Ba2ScTaS6 (space group R-3), (11-20) surface, 14.1 Å film by hybrid DFT (HSE06) → calculated smallest direct gap 1.722 eV
chalcopyrite CuGaSe2 (space group I-42d) by hybrid DFT (HSE06) → calculated smallest direct gap 1.300 eV; vs measured: band gap = 1.65 eV (chalcopyrite, direct)